With DD-PBE0 on HSE06 geometries, we obtain for Rh on the Ga site (Rh_Ga) in wurtzite GaN (P6₃mc) (charge 0, spin 1, about C3v symmetry, nucleus: Ga with 4 N at 1.94 to 1.96 Å, 3.22 Å from the atom with the most spin, mean of 3 alike) (remark: the isotropic part lacks core polarization) an isotropic ⁶⁹Ga hyperfine coupling a of 18.3 MHz and an axial ⁶⁹Ga hyperfine coupling b (A∥ = a + 2b) of 1.36 MHz. With PBEsol on HSE06 geometries, we obtain for Li on Ga's site next to Sn on Ga's site in beta-Ga2O3 (C2/m) (charge +1, spin 1, on the Ga site with 4 O at a mean 1.84 Å and the Ga site with 6 O at a mean 2.00 Å, about Cs symmetry, nucleus: Ga with 6 O at 1.93 to 2.07 Å, 2.01 Å from the atom with the most spin, mean of 2 alike) (remark: the isotropic part lacks core polarization) an isotropic ⁶⁹Ga hyperfine coupling a of -28.5 MHz and an axial ⁶⁹Ga hyperfine coupling b (A∥ = a + 2b) of -0.31 MHz.